* interstitial H in amorphous Ga-Zn oxide (Ga:Zn = 1:2), 156-atom sample no. 4: HSE06 (relaxed in HSE06) (remark: a learned potential made the glass; the activation energy is too high, to judge by measurements) long-range migration barrier from the deepest site (charge +1) 1.44 eV
* an O vacancy in amorphous In-Ga-Zn oxide (In:Ga:Zn = 5:1:6), mean over samples: HISS (remark: a learned potential made the glass; not checked against measurements) long-range migration barrier from the deepest site (charge +2) 1.37 eV
* an O vacancy in amorphous In2O3, 180-atom sample no. 7: DD-PBE0 (remark: a learned potential made the glass; not checked against measurements; corrected for the glass's own relaxation) long-range migration barrier from the deepest site (charge +2) 1.57 eV
* oxygen vacancy in amorphous Ga–Zn–O (Ga:Zn = 1:5), averaged across samples: HSE06 (relaxed in HSE06) (remark: a learned potential made the glass; not checked against measurements) long-range migration barrier from the deepest site (charge +2) 1.52 eV
* an O vacancy in amorphous In-Ga-Zn oxide (In:Ga:Zn = 1:4:1), mean over samples: DD-PBE0 (remark: a learned potential made the glass; not checked against measurements) long-range migration barrier from the deepest site (charge +2) 1.61 eV
* an O vacancy in amorphous InGaZnO4, mean over samples: HISS (remark: a learned potential made the glass; not checked against measurements) long-range migration barrier from the deepest site (charge +2) 1.59 eV
* an O vacancy in amorphous Ga-Zn oxide (Ga:Zn = 5:1), 174-atom sample no. 4: HSE06 (relaxed in HSE06) (remark: a learned potential made the glass; not checked against measurements) long-range migration barrier from the deepest site (charge +2) 1.40 eV
* interstitial H in non-crystalline In-Ga oxide of metal ratio In:Ga = 1:1, averaged across samples: DFT-HSE06 (remark: a learned potential made the glass; the activation energy is too high, to judge by measurements) long-range migration barrier from the deepest site (charge +1) 1.51 eV
* interstitial H in amorphous In-Ga-Zn oxide (In:Ga:Zn = 3:1:1), mean over samples: HISS (remark: a learned potential made the glass; the activation energy is too high, to judge by measurements) long-range migration barrier from the deepest site (charge +1) 1.45 eV
* oxygen vacancy in amorphous Ga–Zn–O (Ga:Zn = 1:1), model 3 (162 atoms/cell): HSE06 (relaxed in HSE06) (remark: a learned potential made the glass; not checked against measurements) long-range migration barrier from the deepest site (charge +2) 1.62 eV
* interstitial H in a non-crystalline In-Ga-Zn mixed oxide (In:Ga:Zn = 2:1:2 by moles of metal), model 6 (161 atoms/cell): DD-PBE0 (remark: a learned potential made the glass; the activation energy is too high, to judge by measurements) long-range migration barrier from the deepest site (charge +1) 1.46 eV
* interstitial H in a non-crystalline In-Ga-Zn mixed oxide (In:Ga:Zn = 10:1:1 by moles of metal), model 2 (177 atoms/cell): DD-PBE0 (remark: a learned potential made the glass; the activation energy is too high, to judge by measurements) long-range migration barrier from the deepest site (charge +1) 1.72 eV
* interstitial H in non-crystalline In-Zn oxide of metal ratio In:Zn = 5:1, model 2 (174 atoms/cell): HISS (remark: a learned potential made the glass; the activation energy is too high, to judge by measurements) long-range migration barrier from the deepest site (charge +1) 1.27 eV
* an O vacancy in amorphous In-Zn oxide (In:Zn = 1:2), 156-atom sample no. 3: DFT-HSE06 (remark: a learned potential made the glass; not checked against measurements) long-range migration barrier from the deepest site (charge +2) 1.36 eV
* interstitial H in a non-crystalline In-Ga-Zn mixed oxide (In:Ga:Zn = 1:3:6 by moles of metal), model 1 (154 atoms/cell): DFT-r2SCAN (remark: a learned potential made the glass; the activation energy is too high, to judge by measurements) long-range migration barrier from the deepest site (charge +1) 1.33 eV
* O vacancy in amorphous In–Ga–Zn–O with a cation ratio In:Ga:Zn of 2:3:1, model 4 (174 atoms/cell): DFT-r2SCAN (remark: a learned potential made the glass; not checked against measurements; corrected for the glass's own relaxation) long-range migration barrier from the deepest site (charge +2) 1.33 eV